DFT results

Compound, Case, Functional, Remark, "E_B(O 1s) (adsorbate-free surface E_vac = 0, calibrated to one experimental line) [eV]", O 1s core-level shift with respect to the substrate line [eV]
bare (0001) surface of α-Al2O3, "O atom (bonded to C and Si, and to Al of the surface) of intact adsorbed Si(OEt)4, coverage 0.73 per nm²", HSE06 ΔSCF on r2SCAN+rVV10 geometries, "its lab check passed, but had no case like this", 538.93, 3.70
(101) face of alpha-cristobalite SiO2 carrying 4.9 hydroxyls per square nanometre as single silanols, "surface O atom (bonded to Si, and to Hf of the adsorbate; 0.4 Å below the adsorbate-free surface's top heavy atom) beside the adsorbed product of the step Hf-O-H* + GaMe3 → Hf-O-GaMe2* + CH4 (earlier: HfCl4 binds at O-H and loses Cl as HCl, then H2O replaces the grafted group's Cl with OH, releasing HCl (three times)), coverage 0.61 per nm²", HSE06 ΔSCF on r2SCAN+rVV10 geometries, "its lab check passed, but had no case like this; the product may have lower forms", 537.17, -0.78
bare m-HfO2(-111) surface, "O atom (in CHO2; bonded to C, and to Hf of the surface; one of 2 alike) of reacted HCOOH (split into CHO2 (on Hf) and H (on O)), coverage 0.76 per nm²", HSE06 ΔSCF on r2SCAN+rVV10 geometries, "its lab check passed, but had no case like this; other products may be lower", 537.70, 2.21